{"compound": "MoSeTe", "space_group": "#164", "system": "+3% biaxial strain in the (0001) plane", "method": "PBE+D3(BJ)", "lowest optical phonon at the zone centre (negative if imaginary) [cm⁻¹]": 28.46}